SnHfSc(100) surface [P4/nmm, #129], 6.3 Å slab | HISS | DOS near EF (about ±0.2 eV): 0.775 states/eV per atom
InLa8Mg2 [C2/m, #12] | PBEsol | min. optical phonon freq. at Γ (imag. as negative): 29.66 1/cm
GaIn5P4Sb2 [C222, #21] | HSE12 | calculated largest gap near EF: 1.210 eV | calculated ε(lowest unoccupied) − ε(highest occupied): 1.210 eV
AgPt2S4 [P2/m, #10], As substitutional on S (AsS) (next to 2 Ag and 2 Pt), site fraction 1/16 | MVS | total magnetization of the cell: 1.016 μ_B | largest single-site spin moment (m_max): 0.328 μ_B
Ti3GaC [P4/mbm] | r2SCAN | DOS near EF (about ±0.2 eV): 0.568 states/eV per atom
IrSn2 [Fm-3m], Be substituting for Sn, 6.25% Be | r2SCAN | DOS near EF (about ±0.4 eV): 0.449 states/eV per atom
Pt4ScCa2Si3 [C222, #21], neutral Ca-site vacancy (VCa), 30-atom host supercell | r2SCAN (remark: doubtful: the average over energy may be far from the value at the Fermi level itself, and can even change the other way) | DOS near EF (about ±0.4 eV): 0.517 states/eV per atom
Al2MgO4 [I41/amd, #141], Cd substitutional on Mg (CdMg), site fraction 1/4 | DSH | calculated largest gap near EF: 7.885 eV | calculated ε(lowest unoccupied) − ε(highest occupied): 7.885 eV
HfGa2CdO6(10-10) surface [P-3m1, #164], 11.9 Å slab | LDA | IP: 5.9 eV
BiAgSr(001) surface [P4/nmm, #129], 15.0 Å slab | r²SCAN+D3(BJ) (remark: doubtful: it includes the strain energy of another functional's geometry) | γ_surf: 0.5 J/m²
Ni2ZnSnPb3 [Cm] | r²SCAN+rVV10 | volume: 21 Å³/atom
Pd7ScAs2(100) surface [I4/mmm, #139], 6.0 Å slab | r2SCAN | calculated bandgap: 0.0 eV
H6NC2OCl [P21/m], Si substituting for N, 1 in 4 | PBEsol | total magnetization of the cell: 1 μ_B | largest single-site spin moment (m_max): 0.652 μ_B
Pd5Y2Si2 [P4/mmm, #123], Sn substitutional on Si (SnSi), site fraction 1/8 | r2SCAN | unit-cell edge length a: 4.170 Å | lattice parameter c: 9.004 Å | doped-site bond distance d_avg, averaged over the 5 nearest neighbours: 2.582 Å | relative variation of the volume per atom: 2.037 %
ScAs, film, in (001) orientation,, around 14 angstroms thick, outermost scandium swapped out for titanium | HSE06 | work function: 4.0 eV
Ni2Mg [Fd-3m, #227] | PBEsol+SOC | DOS near EF (about ±0.4 eV): 0.894 states/eV per atom
GaInScN3 [C2, #5], neutral In-on-Ga antisite defect (InGa) (site 2 of 2), 36-atom supercell, referenced to the pure elements | r²SCAN+D3(BJ)-ATM | E_form: 0.5 eV
AgNiZr4(101) surface [P4/mcc, #124], 4.1 Å slab | BEEF-vdW (remark: doubtful: it includes the strain energy of another functional's geometry) | γ_surf: 1.6 J/m²
Sc6Ir3RhCu2 [Cm] | r2SCAN | DOS near EF (about ±0.4 eV): 0.505 states/eV per atom | E_mix (ref. Sc3Ir2Cu and Sc3Rh2Cu, both Cmmm): -3.367 meV atom⁻¹
Ag4Pt7(100) surface [C2/m, #12], 8.9 Å slab | HSE06 | calculated bandgap: 0.0 eV
AlGa4N2As3 [R3m, #160], neutral N-site vacancy (VN) (next to 4 Ga), 30-atom supercell, referenced to the pure elements | vdW-DF (remark: doubtful: it includes the strain energy of another functional's geometry) | E_form: 0.7 eV
Zn7Ir3 [C2/m, #12] | HSE06 | DOS near EF (about ±0.2 eV): 0.218 states/eV per atom
VInO4-V, Br substitutional on O (Br_{O}) (2-fold site), site fraction 1/16 | MS-PBEl (remark: doubtful: it includes the strain energy of another functional's geometry) | substitution energy E_sub: 2.5 eV
Sc2Se3 [Fddd, #70] | HSE06 | calculated bandgap: 1.5 eV; vs experiment: band gap = 2.13 eV